Li₃PS₄ (I4̄2m), (100) facet, slab thickness = 8.3 Å by r²SCAN (remark: doubtful: it includes the strain energy of another functional's geometry) → specific surface energy 0.55 J/m^2
Na₆SbBi (P6̄m2), (112̄0) facet, slab thickness = 13.6 Å by PBE+D3 (remark: doubtful: it includes the strain energy of another functional's geometry) → specific surface energy 0.53 J/m^2
Rh₂CeP₂ (P4/nmm), (100) facet, slab thickness = 8.2 Å by WC (remark: doubtful: it includes the strain energy of another functional's geometry) → specific surface energy 1.37 J/m^2
CsCl-type AgSc, (110) facet, slab thickness = 12.0 Å by r2SCAN+rVV10 (remark: doubtful: it includes the strain energy of another functional's geometry) → specific surface energy 1.43 J/m^2